HSE06 hybrid DFT gives ordered MgSe0.5S0.5 in #26 a volume of 24 Å³ per atom.